Calculations on antiperovskite Yb₃PbO with r2SCAN meta-GGA yield an elongation of the equilibrium shape of 1, a flatness of the equilibrium shape of 1, a mean surface energy of the equilibrium shape of 1.048 J/m², a formation energy of a 5 nm particle of -1.535 eV per atom and a sphericity of the equilibrium shape of 0.98. With HSE06 hybrid DFT, we obtain for LiAsF₆ in R3̄ a computed least direct gap of 8.46 eV and a computed band gap with spin-orbit coupling of 8.41 eV. Calculations on a (1 5 0)-oriented surface of NbNiB (niobium nickel boride) in Cmcm (NSP calculation) with r2SCAN meta-GGA yield a work function of 4.49 eV. With r2SCAN meta-GGA, we obtain for inverse perovskite Sm₃SnN a volume of 23.7 Å³/atom.